With DFT (r2SCAN), we obtain for an O atom (bonded to 2 Ga and 1 Zn; 3.47 Å from the defect) at interstitial H (charge -1; as H on metal; nearest metals Zn at 1.6 Å, Ga at 1.8 Å, Zn at 2.4 Å, Ga at 3.0 Å and Zn at 3.1 Å) in amorphous gallium zinc oxide with an atomic Ga:Zn ratio of 1:1 (remark: such values missed their lab check; a learned potential made the glass; usually not the lowest form at this charge) a ¹⁷O C_Q of 5.34 MHz and an electric-field-gradient (EFG) asymmetry η of 0.88.

Calculations on gallium antimonide [F-43m, cubic] ([100] tensile deformation with full transverse and shear relaxation) with DFT (PBEsol) (remark: the same calculation in r2SCAN missed its lab check) yield an ideal tensile strength σ_ideal at the first Cauchy stress maximum of 11.7 GPa.

Calculations on low-density amorphous InGaZnO4 (4.75 g/cm³) with one O atom replaced by F (at the oxygen site bound to gallium at 1.86 and 1.89 Å and to indium at 2.23 Å before defect formation) with hybrid DFT (HSE06) (remark: a learned potential made the glass; not checked against measurements; one site in one model) yield a Fermi level, counted upwards from the conduction band minimum, at which the ion takes two electrons and parts into a neutral O vacancy and a distant ion (charge +1) of 0.42 eV.

With RPBE, we obtain for Si diffusion along the Σ19 (116)[1-10] symmetric tilt grain boundary in bcc W (remark: the same calculation in r2SCAN missed its lab check) a Si_W–V_W pair migration barrier along [1-10] of 1.41 eV, a Si_W–V_W pair migration barrier along [33-1] of 3.34 eV and a migration activation energy E_m of interstitial(cy) Si parallel to [1-10] of 1.18 eV.

With r2SCAN with semicore states, we obtain for a Zn atom (bonded to 4 O at 1.94 to 2.00 Å) in amorphous gallium zinc oxide with an atomic Ga:Zn ratio of 5:1 (sample 7, generated by quenching, no defect introduced) (remark: such values missed their lab check; a learned potential made the glass) a C_Q(⁶⁷Zn) of 16.2 MHz.

Calculations on the pre-reaction complex of the gas-phase ligand exchange Ta(CH3)3Cl2 + SiH3N(CH3)2 → Ta(N(CH3)2)(CH3)3Cl + SiH3Cl (spin singlet) with ωB97X-D3(BJ) yield a scissile Ta–Cl bond distance of 2.35 Å, a Mayer bond order of the reaction's scissile Ta–Cl bond of 1.10, a scissile Si–N bond distance of 1.78 Å, a Mayer bond order of the reaction's scissile Si–N bond of 0.92, a Ta-N bond distance (bond that forms during the reaction) of 2.66 Å and a Mayer bond order (MBO) of the Ta–N bond created during the reaction of 0.22.

Calculations on atomic H adsorbed on Ni/Si-terminated NiSi(111) precovered with 1.9 (EtCp) per nm² (1.54 nm² surface supercell) with RPBE//rev-vdW-DF2 (remark: the same calculation in rev-vdW-DF2 missed its lab check on clean surfaces) yield an E_f [reference species: H2(g)] of -0.56 eV.

Calculations on a Ga atom (bonded to 5 O; 3.04 Å from the defect) at an O vacancy holding two H (charge 0; as two H on metals; the missing O was bonded to 3 In; nearest metals In at 1.9 Å, In at 2.1 Å, In at 2.3 Å, In at 3.1 Å and Ga at 3.4 Å) in amorphous In-Ga-Zn-O (In:Ga:Zn = 2:1:1) with DFT (r2SCAN) (remark: such values missed their lab check; a learned potential made the glass) yield a ⁷¹Ga quadrupolar coupling constant C_Q of 16.8 MHz and an electric-field-gradient (EFG) asymmetry η of 0.49.

With LAK on r2SCAN geometries, we obtain for a Ga atom (bonded to 4 O; 3.65 Å from the defect) at interstitial H (charge -1; as H on metal; nearest metals Zn at 1.6 Å, Zn at 1.7 Å, In at 3.1 Å, In at 3.4 Å and Zn at 3.4 Å) in amorphous In-Ga-Zn-O (In:Ga:Zn = 5:1:6) (remark: such values missed their lab check; a learned potential made the glass; usually not the lowest form at this charge; includes a lasting rearrangement of the glass) a ⁷¹Ga quadrupolar coupling constant C_Q of -9.3 MHz.

With hybrid DFT (HSE06), we obtain for O interstitial in amorphous In-Ga-O (In:Ga = 2:1) (mean over 4 sites with 2 In + 1 Ga around the defect's anion, Fermi level at the conduction band minimum, against ½O2) (remark: a learned potential made the glass; not checked against measurements, and a related check on crystals missed) an E_f (q = -2) of -0.81 eV.

With ωB97M-V/C-PCM//B3LYP-D4, we obtain for the aqueous cleavage of the Si-O bond of Si(CH3)(OH)2-OSiH3 (a cluster model of a low-k organosilicate) by water (helped by acetic acid) (3 further explicit waters, etchant at 1 mol/L, associative path) (remark: this method missed its lab check) a largest free energy barrier at 25 °C measured from the reactants or any preceding minimum of 96.8 kJ/mol and a log10 k (Eyring, per bond, k in s⁻¹, 25 °C, 1 M etchant) of -4.2.

With r2SCAN+rVV10, we obtain for the ligand transfer F* + SnCl4 → Cl* + SnFCl3, which hands Cl to a top Al atom (originally bonded to 2 O and 2 F) on fluorinated α-Al2O3(0001), with 10.2 F per nm² (1.37 nm² cell) (remark: this method missed its lab check on barriers; a higher saddle may lie on the way; no saddle was found; the barrier from the intact adsorbed state is unknown; the starting site has a lower form) a barrier height measured from the initial state of the reaction path of 0.00 eV and an overall barrier height with desorption, max(E_j − E_i) for state j after state i of 1.19 eV.

With DD-RSH-CAM, we obtain for Nb_Ge in cristobalite-like germanium diselenide [I-42d, tetragonal] (remark: less sure for a partly filled d or f shell; this method missed its lab check) a (1+/0) thermodynamic transition level above the valence band edge of 0.94 eV, a (1+/0) thermodynamic transition level below the conduction band edge of 1.92 eV, a (0/2−) thermodynamic transition level above the valence band edge of 2.06 eV and a (0/2−) thermodynamic transition level below the conduction band edge of 0.80 eV.

With transition-state theory on rev-vdW-DF2, we obtain for a single F adatom on bare RuAl(110) (remark: the same calculation in r2SCAN+rVV10 missed its lab check on barriers; only a scale, as the barrier is under 3 kT) a hopping rate per path in the easiest direction at 25 °C of 2.7e+11 s⁻¹, a hopping rate per path in the easiest direction at 100 °C of 4.2e+11 s⁻¹, a hopping rate per path in the easiest direction at 250 °C of 7.1e+11 s⁻¹ and a hopping rate per path in the easiest direction at 400 °C of 9.5e+11 s⁻¹.

With PBEsol on HSE06 geometries, we obtain for the F_O-H_i complex in hafnium oxide [Pca2_1, orthorhombic] (charge -1, spin 1/2, on the O site with 3 Hf at a mean 2.10 Å, about C1 symmetry, nucleus: O with 3 Hf at 2.07 to 2.15 Å, 2.07 Å from the atom with the most spin) (remark: this charge is never the stable one; the electron may be partly the host's own) an isotropic hyperfine interaction with the oxygen-17 nucleus of -8.32 MHz, an anisotropic ¹⁷O hyperfine coupling constant b (A∥ = a + 2b) of -4.71 MHz, a nuclear quadrupole coupling constant of ¹⁷O of 1.54 MHz and a site spin magnetisation (Voronoi-cell integration) of 0.063 electrons.

Calculations on P on C's site next to Sc on Si's site in 4H-SiC [P63mc] (on the quasi-cubic site of C and the quasi-cubic site of Si, net spin 1 μB at charge +1 and 0 μB at charge 0) with DD-r2SCAN (remark: such values missed their lab check) yield a structural relaxation energy of the q = +1 state from the atomic positions of the q = 0 state of 0.36 eV, a Huang–Rhys factor S for relaxation in charge state +1 from the geometry of charge state 0 of 5.8, an effective harmonic phonon energy of the q = +1 potential energy curve in the +1/0 configuration coordinate diagram of 53 meV, a structural relaxation energy of the q = 0 state from the atomic positions of the q = +1 state of 0.44 eV, a Huang–Rhys factor S for relaxation in charge state 0 from the geometry of charge state +1 of 6.9 and an effective harmonic phonon energy of the q = 0 potential energy curve in the +1/0 configuration coordinate diagram of 57 meV.